unsupported (110) nanosheet comprising 8 cationic layers of orthorhombic Pca21-Hf₀.₅Zr₀.₅O₂, c-axis polarization, alternating hafnium and zirconium planes, H₂O uptake of 1 per 37 Å² per side | one-shot HSE06 on r2SCAN+rVV10 orbitals and geometries (remark: not checked against measurements; sensitive to the arrangement of H; the k-mesh can miss a band edge) | ionisation energy (mean of both faces): 7.04 eV | electron affinity (mean of both faces): 1.33 eV | computed band gap (counting any surface states): 5.7 eV